Simulation summary

compound & theory & remark & result \\
\hline
Ru(CO)₅* → Ru(CO)₄* + CO* step on ruthenium/silicon-terminated CsCl-type RuSi(110) & optB88-vdW//rev-vdW-DF2 & the same calculation in rev-vdW-DF2 missed its lab check; it probably has a faster way to split; further bonds break past the saddle & reaction barrier measured from the adsorbed reactant 0.24 eV; ETS − E(gas-phase reactant) -1.78 eV \\
reaction RuCp(CO)* → Ru(Cp)* + CO* on Ru(10-11) & RPBE//rev-vdW-DF2 & - & reaction barrier measured from the adsorbed reactant 0.29 eV \\